| formula | symmetry | theory | result |
|---|---|---|---|
| copper silicide (CuSi<sub>2</sub>) | #225 | GGA-PBEsol | lowest optical phonon at the zone centre (negative if imaginary) 230.4 cm⁻¹ |
| Sr3PbHf2O9 | P-3m1 | GGA-PBEsol | lowest optical phonon at the zone centre (negative if imaginary) -146.7 cm⁻¹; onset of strong absorption (10 per μm) 3.833 eV; reflectance at 589 nm 14.78 %; refractive index at 589 nm 2.249; extinction coefficient at 589 nm 0.000; refractive index at 193 nm 2.576 |